According to transition-state theory on HSE06-D3(BJ)//r2SCAN+rVV10, bis(acetylacetonato)dicarbonylruthenium adsorbed on a full inhibitor layer of bis(dimethylamino)dimethylsilane (bound by SiMe2(NMe2)2 + H* → SiC4H12N* + C2H7N; 0.7 per nm²) on methylated a-SiO₂ slab modeling SiOCH, bearing 2.8 Si-CH₃ groups and 1.4 OH groups per nm² (1.45 nm² cell, gas at 10 Pa) (remark: not checked against measurements; one patch of a glass that a learned potential made; the slab may have a lower form; with estimated vibrations) has a log10 of the equilibrium site occupancy (fraction of sites) by the intact molecule at 250 °C, neglecting reactions of -7.0.

At the r²SCAN level, SnTaS2 in P63/mmc (r2SCAN structure) shows a ballistic conductance per unit area across the (0001) plane of 0.111 ×10¹⁵ S/m², a ballistic conductance per unit area across the (101̄0) plane of 0.359 ×10¹⁵ S/m², a ballistic conductance per unit area across the (112̄0) plane of 0.342 ×10¹⁵ S/m² and a ballistic conductance per unit area across the (101̄1) plane of 0.359 ×10¹⁵ S/m².

At the RPBE//rev-vdW-DF2 level, the bond-breaking step that turns adsorbed AlI₃ into adsorbed AlI₂ plus iodine adatom on Al/Ir-terminated IrAl(110) (remark: this method puts whole depositions too far uphill) shows a reaction energy at infinite separation of the adsorbed species of -0.06 eV.

According to ωB97M-V//ωB97X-D3(BJ), the gas-phase dissociation SbH2(NEtMe) → SbH(NEtMe) + H (remark: not checked against measurements) has a bond cleavage energy at 0 K of 2.63 eV.

According to PBE0-D3(BJ)//ωB97X-D3(BJ), the gas-phase dissociation SiBr(NMe2)3 → Si(NMe2)3 + Br (remark: not checked against measurements) has a bond cleavage energy at 0 K of 4.30 eV.

At the rev-vdW-DF2 level, one Pt-for-Si substitution 1.9 Å deep in NbSi₂(101̄2) with Si termination (remark: this method missed its lab check on pure metals) shows a substitutional energy of Pt at the Si site (μ_Pt and μ_Si from the pure solids) of 0.68 eV and a segregation energy E_seg with respect to the same type of site at a depth of 4.1 Å (negative if this site is favoured) of -0.42 eV.

At the GGA-PBEsol level, the band of the rock of CH3 bonded to Si (mixed with the antisymmetric Si-C stretch of CH3 bonded to Si; the 3rd highest in wavenumber of 3 such; 3 modes per cell) at the reacting site after the step Si-H* + SiMe3(NMe2) → Si-SiMe3* + HNMe2 on H-passivated Si₀.₅Ge₀.₅(100)-2×1 surface with one H atom per dimer atom (1.2 nm² cell) (remark: not checked against measurements; one random arrangement of the alloy; the product may have lower forms; rough, from few k-points) shows an IIR per cell (in-plane, x + y) of 17 km/mol.

According to scalar-relativistic r2SCAN, an isolated pair of neutral H and Ir atoms (lowest electronic state found, relative to the separate atoms) (remark: not checked against measurements) has an interaction potential at an internuclear distance of 0.3 Å of 513.2 eV, an interaction potential at an internuclear distance of 0.35 Å of 353.1 eV and an interaction potential at an internuclear distance of 0.4 Å of 250.0 eV.

According to RPBE//rev-vdW-DF2, the step in which adsorbed Al(CH₃)₂ClF and adsorbed RuF₄ react to give adsorbed Ru(CH₃)F₄ and adsorbed Al(CH₃)ClF on Al-terminated RuAl(100) (remark: this method puts whole depositions too far uphill) has a reaction energy at infinite separation of the adsorbed species of 0.31 eV.

At the PBE0-D3(BJ)//ωB97X-D3(BJ) level, the gas-phase formation of SiCl₃OOH and HCl from SiCl₄ and H₂O₂ by protonolysis shows a ΔH_rxn at 298 K of 1.1 kJ/mol.

At the DD-r2SCAN level, a W atom occupying a Hf lattice site in hafnium zirconate in Pc (net spin 2 μB at charge -2 and 1 μB at charge -3) (remark: one charge is never the lowest (negative U)) shows a total mass-weighted distortion ΔQ (-2/-3) of 7.68 amu^½ Å and a peak atomic displacement for the -2/-3 charge-state pair of 0.43 angstrom.

According to transition-state theory on rev-vdW-DF2//r2SCAN+rVV10, the reaction Be (adatom) + Ga (top layer) → Be (top layer) + Ga (adatom) (an adatom's exchange into the top layer) on clean GaSb(110) (1.58 nm² cell) (remark: not checked against measurements) has a log10 k (k in s⁻¹) at 400 °C of 11.7, a log10 k (k in s⁻¹) at 550 °C of 11.9 and a log10 k (k in s⁻¹) at 700 °C of 12.0.

According to r²SCAN, an O atom (bonded to 1 In, 1 Ga and 1 Zn at 1.81 to 2.09 Å) in In-Ga-Zn oxide (amorphous, 1:3:2 metal atomic ratio) (defect-free, quenched sample 4) (remark: such values missed their lab check; a learned potential made the glass) has a ¹⁷O quadrupolar coupling constant C_Q of 5.01 MHz and an asymmetry parameter of the nuclear quadrupole interaction of 0.21.

At the r²SCAN level, an H atom (of a hydroxyl; nearest O at 1.007 and 1.58 Å; its O has Ga at 1.87 Å (which has 4 O), Ga at 1.94 Å (6 O)) at interstitial H (charge +1; as a hydroxyl; nearest metals Ga at 2.3 Å, In at 2.4 Å, Ga at 2.5 Å, Ga at 2.8 Å and In at 3.0 Å) in amorphous In-Ga-Zn oxide (In:Ga:Zn = 2:1:1) (remark: such values missed their lab check, which had only other elements; a learned potential made the glass) shows a C_Q(²H) of 0.171 MHz and an asymmetry parameter of the nuclear quadrupole interaction of 0.13.

At the ωB97M-V/C-PCM//B3LYP-D4 with no outer waters level, the reaction of [BF₃(OH)]⁻ with HF in water to give [BF₄]⁻ and H₂O (remark: not checked against measurements, and ωB97M-V/SMD's mean absolute error on binding constants is 8.1 log units) shows a log10 equilibrium constant (25 °C) of 8.0.

According to LAK on r2SCAN geometries, an In atom (bonded to 6 O; 3.31 Å from the defect) at interstitial H (charge -1; as a hydroxyl; nearest metals Zn at 2.2 Å, Zn at 2.4 Å, Zn at 2.4 Å, In at 2.6 Å and Zn at 2.7 Å) in amorphous oxide of In and Zn in the atomic ratio 1:3 (remark: such values missed their lab check, which had only other elements; a learned potential made the glass; it may ionize in a larger cell; metals trap two of the electrons, and in HSE06 such forms are almost never as stable as charge +1; includes a lasting rearrangement of the glass) has a ¹¹⁵In NQCC (C_Q) of -287 MHz.